Calculated properties

vdW-DF2 predicts that dipalladium silicide [P-62m] has a lattice constant a of 6.671 Å and a lattice constant c of 3.701 Å. When it is measured, a = 6.49, c = 3.45 Å (C22 type).
PBE+D3 predicts that wurtzite ZnO [P63mc] (remark: the highest of several in any direction) has a LO phonon at Γ of 534 cm⁻¹. Measurements on it find a zone-centre LO phonon of 581 cm⁻¹ (approximate).